Simulation summary

Q: What does r²SCAN+rVV10//rev-vdW-DF2 give for the reaction MoH2Cp2* → MoHCp2* + H* on Mo(321) (remark: the same calculation in rev-vdW-DF2 missed its lab check; the barrier may be too low, as DFT didn't follow the whole path; it probably has a faster way to split)?
A: The activation barrier from the adsorbed reactant is 0.06 eV and the energy of the transition state relative to the gas-phase reactant is -5.00 eV.

Task: estimate the optB88-vdW//rev-vdW-DF2 result for HCN* decomposition into CH* and N* on ruthenium (0001) precovered with 9.8 CH nm⁻² (1.02 nm² of surface per periodic cell) (remark: the same calculation in rev-vdW-DF2 missed its lab check on clean surfaces' barriers).
Answer: activation barrier from the adsorbed reactant 0.88 eV, reverse activation barrier from the separately adsorbed products 1.47 eV and energy of the transition state less that on the clean surface, both relative to the gas 0.82 eV

Q: What does optB88-vdW//rev-vdW-DF2 give for the reaction POF3* → PF3* + O* on Rh(211) (remark: the same calculation in rev-vdW-DF2 missed its lab check)?
A: The activation barrier from the adsorbed reactant is 0.06 eV and the energy of the transition state relative to the gas-phase reactant is -0.84 eV.